{"formula": "WO3 (tungsten trioxide)", "sg": "P4/nmm", "case": "tellurium dopant on a tungsten site (TeW), sublattice concentration 1/8", "xc": "GGA-PBEsol", "ΔE_sub [eV]": 5.47}
{"formula": "InAl3As2Sb2", "sg": "P3m1", "case": "Sn substituting for As (next to 4 Al), 1 in 8", "xc": "optB86b-vdW", "remark": "doubtful: it includes the strain energy of another functional's geometry", "ΔE_sub [eV]": 1.30}
{"formula": "Cd4Zn2Se3Te3", "sg": "P3m1", "case": "bismuth dopant on a cadmium site (BiCd) (site 3 of 4), sublattice concentration 1/12", "xc": "GGA-PBEsol", "ΔE_sub [eV]": 1.93}
{"formula": "HgZn6Te7", "sg": "P1", "case": "I substituting for Te (site 1 of 7), 1 in 14", "xc": "PET-MAD-S 1.6 (machine-learned potential)", "ΔE_sub [eV]": 0.10}
{"formula": "SrPt2GaAl", "sg": "I-4m2", "case": "gold dopant on a platinum site (AuPt), sublattice concentration 1/10", "xc": "r2SCAN meta-GGA", "ΔE_sub [eV]": 0.81}
{"formula": "Cs7Fe4F15", "sg": "P2_1/c", "case": "gallium dopant on an iron site (GaFe) (site 1 of 2), sublattice concentration 1/8", "xc": "HSE06 hybrid DFT", "remark": "doubtful: it includes the strain energy of another functional's geometry", "ΔE_sub [eV]": 2.58}
{"formula": "Sc2Se", "sg": "P63/mmc", "case": "S substituting for Se, 1 in 8", "xc": "GGA-PBEsol", "ΔE_sub [eV]": -0.58}
{"formula": "TiTaGe", "sg": "I4/mmm", "case": "zirconium dopant on a tantalum site (ZrTa), sublattice concentration 1/10", "xc": "GGA-PBEsol", "ΔE_sub [eV]": 0.14}
{"formula": "Rb2K2CdBi2", "sg": "R-3m", "case": "mercury dopant on a cadmium site (HgCd), sublattice concentration 1/4", "xc": "GGA-PBEsol", "ΔE_sub [eV]": -0.22}
{"formula": "Zr5TaGe4", "sg": "P4/m", "case": "antimony dopant on a germanium site (SbGe), sublattice concentration 1/12", "xc": "optB88-vdW", "remark": "doubtful: it includes the strain energy of another functional's geometry", "ΔE_sub [eV]": 0.80}
{"formula": "GeSi2", "sg": "P2/m", "case": "aluminum dopant on a silicon site (AlSi) (next to 2 Ge and 2 Si), sublattice concentration 1/16", "xc": "GGA-PBEsol", "ΔE_sub [eV]": 0.76}
{"formula": "KLi2SbSe4", "sg": "I-42m", "case": "bismuth dopant on a selenium site (BiSe), sublattice concentration 1/16", "xc": "GGA-PBEsol", "ΔE_sub [eV]": 1.38}
{"formula": "Ba6PtSb2", "sg": "P31m", "case": "lead dopant on an antimony site (PbSb), sublattice concentration 1/6", "xc": "MS-PBEl", "remark": "doubtful: it includes the strain energy of another functional's geometry", "ΔE_sub [eV]": 0.89}
{"formula": "Zr2TiNb2N5", "sg": "I4mm", "case": "O substituting for N (next to 2 Nb and 4 Zr), 1 in 25", "xc": "GAM", "remark": "doubtful: it includes the strain energy of another functional's geometry", "ΔE_sub [eV]": -2.56}
{"formula": "Sr3Pt7Au2", "sg": "C2/m", "case": "indium dopant on a gold site (InAu), sublattice concentration 1/6", "xc": "GGA-PBEsol", "ΔE_sub [eV]": -0.35}
{"formula": "MgCu2Zn10", "sg": "P-1", "case": "gold dopant on a copper site (AuCu) (site 2 of 2), sublattice concentration 1/4", "xc": "BEEF-vdW", "remark": "doubtful: it includes the strain energy of another functional's geometry", "ΔE_sub [eV]": -0.08}
{"formula": "Magnéli phase Ti6O11", "case": "phosphorus dopant on an oxygen site (PO) (site 1 of 11), sublattice concentration 1/22", "xc": "r²SCAN+D3(BJ)-ATM", "remark": "doubtful: it includes the strain energy of another functional's geometry", "ΔE_sub [eV]": 6.72}
{"formula": "AlB2-type MgB2", "sg": "P6/mmm", "case": "Re substituting for Mg, 1 in 24", "xc": "BEEF-vdW", "ΔE_sub [eV]": -0.57}
{"formula": "β-strontium cyanamide", "sg": "R-3m", "case": "arsenic dopant on a nitrogen site (AsN), sublattice concentration 1/16", "xc": "r2SCAN meta-GGA", "ΔE_sub [eV]": 2.83}
{"formula": "Ti5Si3", "sg": "P63/mcm", "case": "Y substituting for Ti (8-fold site), 1 in 20", "xc": "mBEEF", "remark": "doubtful: it includes the strain energy of another functional's geometry", "ΔE_sub [eV]": 2.46}
{"formula": "CoPt7", "sg": "Fm-3m", "case": "copper dopant on a cobalt site (CuCo), sublattice concentration 1/4", "xc": "PET-OMat-S (machine-learned potential)", "ΔE_sub [eV]": -0.38}
{"formula": "L12 NbRu3", "case": "silver dopant on a niobium site (AgNb), sublattice concentration 1/8", "xc": "r2SCAN meta-GGA", "remark": "doubtful", "ΔE_sub [eV]": 3.35}
{"formula": "MgGeP2", "sg": "I-42d", "case": "Be substituting for Mg, 1 in 10", "xc": "r²SCAN+D3(BJ)", "ΔE_sub [eV]": 0.85}
{"formula": "phi-AgIn2", "sg": "I4/mcm", "case": "W substituting for Ag, 1 in 8", "xc": "GGA-PBEsol", "ΔE_sub [eV]": 2.30}